Calculated properties

Crystal, Space group, System, Method, Remark, Result
Co21B6Ge2, Fm-3m, "Pt substituting for Co (next to 12 Co), 1 in 21", PBEsol, -, density of states within about 0.4 eV of the Fermi level 1.133 states/eV per atom; spin polarisation near the Fermi level -29.82 %; net spin moment of the cell 16.14 μB; largest spin moment on one atom 1.086 μB
CrAsTe, "Pca21, #29", -, HSE06, -, volume 21.7 Å³ per atom
θ-CuGa2, -, -, r2SCAN, -, density of states within about 0.2 eV of the Fermi level 0.236 states/eV per atom; mean Fermi velocity 11.84 10⁵ m/s
Zn3S2Te, Imm2, "(100) surface, 9.9 Å film", MS1, -, ionization potential 5.82 eV
SnPt2Se6, "P-31m, #162", "ultrathin sheet, 2 layers", optB88-vdW, doubtful, hole mass (harmonic mean over directions) 1.141 m_e
VMo2B2, P4/mbm, -, HSE06, -, calculated band gap 0.00 eV
Cu2GeS3, "Imm2, #44", "substitutional bromine impurity at the sulfur site (Br(S)) (next to 2 Cu and 2 Ge), 1 in 15", MACE-MPA-0 (machine-learned potential), -, substitution energy 0.61 eV
(11-20) LaZnAsN surface, "R3m, #160", 4.0 Å film, r2SCAN, -, surface energy 0.78 J/m²
(010) Cs2AuCuSe2 surface, "C2/m, #12", 10.8 Å film, SG4, doubtful: it includes the strain energy of another functional's geometry, surface energy 0.20 J/m²
La8Sb2Se5S, "Cm, #8", far pair, PET-MAD-S 1.6 (machine-learned potential), -, interaction energy of the pair (negative for attraction) 0.017 eV
CuPt3Co4O8, "R-3m, #166", -, r2SCAN, -, calculated band gap 0.00 eV
YRu2Zn2C, "P4/mmm, #123", "neutral hydrogen interstitial (H(i)), 24-atom cell", optB88-vdW, -, density of states within about 0.4 eV of the Fermi level 0.436 states/eV per atom
SrN6, Fddd, -, PET-OMat-S (machine-learned potential), -, volume 15.6 Å³ per atom
SC16 GaAs, -, "substitutional lead impurity at the gallium site (Pb(Ga)), 1 in 16", r2SCAN, -, lattice constant a 7.020 Å; mean distance from the doped site to its 4 nearest neighbours 2.778 Å; change in volume per atom 2.514 %
(100) Mg2Ir2Al surface, "Immm, #71", 5.8 Å film, PBEsol, -, density of states within about 0.2 eV of the Fermi level 0.836 states/eV per atom
GaAlAsSb, R3m, "Zn substituting for Ga (next to 4 As), 1 in 8", SevenNet-l3i5 (machine-learned potential), -, substitution energy 0.11 eV